Computed values

With rev-vdW-DF2, we obtain for the reaction SiBr2I2* → SiBrI2* + Br* on Si-terminated tetragonal MoSi2(112) (remark: the barrier may be far too high, as the path may not begin at the reactant's lowest pose; the saddle is mainly another motion than the bond's breaking) a Si-Br bond length in the transition state (breaking bond) of 2.28 Å, an imaginary frequency of the transition state (magnitude, rigid slab) of 67 1/cm, a q_Bader(ads) at the TS of -0.36 e and a ZPE difference between transition state and initial state of 0.01 eV.